Calculated properties

platinum, Ni_{Pt}–V_{Pt} pair, in the lowest form on its migration path; DFT-PBEsol; local magnetic moment on the solute atom: 0.7 μB; difference in total spin moment between the defective and perfect supercells, M(defect) − M(perfect): 2.2 μB
bcc iron (space group Im-3m, cubic), point defect Hf_{Fe}; RPBE; local magnetic moment on the solute atom: -0.4 μB; difference in total spin moment between the defective and perfect supercells, M(defect) − M(perfect): -3.6 μB